First-principles data

| Crystal | Symmetry | Case | Theory | Remark | Result |
|---|---|---|---|---|---|
| substitutional N on an O site near the amorphous HfO2/amorphous InGa3Zn2O8 interface | - | 2.3 Å deep in the a-InGa3Zn2O8 layer measured from interface 1, bonded to 2 Ga and 1 In | HISS | one site in one model; a metastable level in HSE06; includes a wider rearrangement of the stack; not converged with the cell's size; the same calculation in HSE06 missed its lab check | Fermi level above the amorphous InGa3Zn2O8 VBM at which charge states +2 and +1 have equal formation energy 2.67 eV |
| α-cristobalite SiO2(101) surface with 4.9 single silanol groups per nm² | - | band of the antisymmetric Si-O stretch of O bonded to two Si (one mode per cell) at the reacting site after the step O-H* + SiMe2(NMe2)2 → O-SiMe(NMe2)2* + CH4, 1.6 nm² supercell | rev-vdW-DF2 | the product may have lower forms | average length of the stretching bonds 1.630 Å |
| reaction IrCp(CO)2* → IrCp(CO)* + CO* on Ir(111) precovered with 1.9 (Cp) per nm² | - | 1.61 nm² surface supercell | r2SCAN+rVV10//rev-vdW-DF2 | the same calculation in rev-vdW-DF2 missed its lab check on clean surfaces' barriers; an adsorbate's ring lies on the surface, and has nearly left its metal; the layer has a lower arrangement that the search missed | activation energy from the adsorbed reactant 0.11 eV |
| a Ga dangling bond (backed by three As) near the interface of Al2O3 on In0.5Ga0.5As(110) | - | 1.2 Å into the In0.5Ga0.5As from interface 1, the upper (110) face of In0.5Ga0.5As against Al2O3, total charge +1, reaction: Ga-H + H in a bond of the channel → bare Ga + H2 | HSE06 | one path at one site in one model; the bonds that change differ from those named; the reactants have a lower arrangement; not checked against measurements | ΔE‡ (forward) 0.75 eV; ΔE = E_final − E_initial -0.51 eV |
| zirconium trialuminide | I4/mmm, tetragonal | free-standing 1.08 nm thick (001) film, 7-atomic-layer D023 slab, both terminations Al, each cut 2.14 Å above the adjacent Al/Zr layer below it, 300 K, in-plane current along [110] | r2SCAN | not checked against measurements | ballistic conductance per unit width G/W 7.76 G₀/nm; conductance per unit cross-section in the ballistic limit 0.559 ×10¹⁵ S/m²; area-normalized ballistic conductance relative to bulk 1.30; electrical conductivity normalized to the bulk value for the same constant relaxation time 1.19 |
| surface-fluorinated monoclinic ZrO2(-111) (F coverage: 18.0 atoms/nm²) | - | reaction ZrBr3* + F* → Zr vacancy + ZrFBr3(g) at a top Zr atom (originally bonded to 6 F; already out on the surface, 6.4 Å from its lattice site), rebuilt surface, 1.33 nm² simulation cell | RPBE//r2SCAN+rVV10 | not checked against measurements; the surface has many rebuilt forms, and lower ones may exist; the surface is metastable, as it has a lower form | E_des(etch product) 0.84 eV |
| N on O's site near the interface of SiO2 on the polar faces of Al0.25Ga0.75N | - | 1.2 Å into the amorphous SiO2 from interface 2, the N face, (000-1), of Al0.25Ga0.75N against SiO2, at a site bonded to 2 Si | HSE06 | one site in one model | total spin magnetization in charge state +1 0.00 μB; shortest bond distance from the N atom, to a neighboring N, charge state +1 1.482 Å; atomic charge of N in the intrinsic atomic orbital basis, charge state +1 -0.77 e |
| amorphous Ga-Zn-O with Ga:Zn = 5:1 | - | O atom (bonded to 3 Ga; 2.89 Å from the defect) at an O vacancy (charge +2; the missing O was bonded to 2 Ga and 1 Zn; nearest metals Ga at 2.0 Å, Ga at 2.1 Å, Zn at 2.5 Å, Ga at 3.6 Å and Zn at 3.7 Å) | r2SCAN | not checked against measurements; a learned potential made the glass; without the cell's charged background, about 0.2 eV higher per unit of positive charge; with the core hole its sign may differ | initial-state chemical shift of the O 1s binding energy from its mean in the defect-free film 0.99 eV; O 1s binding energy shift in the initial-state approximation, relative to the same atom without the defect 0.22 eV |
| amorphous Al2O3 bearing F, in a rearranged configuration | - | one impact of a neutral 50 eV Ar atom, normal incidence, aimed 0.1 Å from the highest Al atom, on a line passing 0.84 Å from an F 1.3 Å above the top and 0.10 Å from an Al at the top, slab at 0 K | r2SCAN molecular dynamics | not checked against measurements; one trajectory, not a mean; a learned potential made the glass | E_kin(reflected Ar) 1.72 eV; kinetic energy of reflected argon normalised to its impact energy (E/E_0) 3.4 %; θ_f (scattered Ar, from normal) 42 deg; angle through which the reflected Ar projectile is deflected from its original direction 138 deg |
| cobalt monosilicide | P213, cubic | randomly placed interstitial O atoms, 12.0 defects per 100 lattice sites, initialized ferromagnetically | PBEsol | a cell changed shape, which a film might not allow; not fully relaxed | minimum interatomic distance r_min for O-O pairs 2.31 Å; shortest O–Co distance 1.79 Å; shortest O–Si distance 1.69 Å; minimum interatomic distance r_min for Co-Co pairs 2.40 Å; shortest Co–Si distance 2.07 Å; minimum interatomic distance r_min for Si-Si pairs 2.37 Å |
| ferroelectric orthorhombic hafnium oxide | - | Hf-site Ta adjacent to Hf-site Al, charge +1, spin 1/2, about C1 symmetry, nucleus: O with 1 Al at 1.96 Å and 2 Hf at 2.04 to 2.17 Å, 2.4 Å from the atom with the most spin | r2SCAN on HSE06 geometries | the electron may be partly the host's own; in a test radical the isotropic part was over 25% off the all-electron value | a_iso(¹⁷O) -38.0 MHz; ¹⁷O dipolar hyperfine coupling T (A∥ = a_iso + 2T) -30.4 MHz |
| amorphous In-Ga-Zn-O (In:Ga:Zn = 10:1:1) | - | Zn atom (bonded to 5 O; to 4 O without the defect; 3.37 Å from the defect) at interstitial H (charge -1; as a hydroxyl; nearest metals Ga at 2.5 Å, In at 2.7 Å, In at 2.9 Å, In at 2.9 Å and In at 2.9 Å) | r2SCAN | not checked against measurements; a learned potential made the glass; metals trap two of the electrons, and in HSE06 such forms are almost never as stable as charge +1; without the cell's charged background, about 0.2 eV higher per unit of positive charge; with the core hole its sign may differ | initial-state chemical shift of the Zn 1s binding energy from its mean in the defect-free film -0.70 eV; Zn 1s binding energy shift in the initial-state approximation, relative to the same atom without the defect -0.27 eV |